formula & case & method & remark & result \\
\hline
clean TiN(100) slab & Cl atom (bonded to Ti of the surface) of the adsorbed product of the step TaCl5 → TaCl4* + Cl*, 0.86 nm⁻² coverage & r²SCAN+rVV10 & the product may have lower forms & Cl(adsorbate)-Ti(surface) bond distance 2.34 Å; vertical position with respect to the top non-H surface atom prior to adsorption 2.4 Å \\
fluorinated monoclinic HfO$_2$(-111) with a surface F density of 18.3 × 10¹⁴ cm⁻² & Cl atom (bonded to Ti, and to Hf of the surface) of intact adsorbed TiCl4, 0.76 nm⁻² coverage & r²SCAN+rVV10 & the surface is metastable, as it has a lower form; partly dissociated, with a bond stretched by over 18%; a bond of the surface opens & bonded Cl–Ti distance 2.73 Å; Cl(adsorbate)-Hf(surface) bond distance 2.46 Å; vertical position with respect to the top non-H surface atom prior to adsorption 0.2 Å \\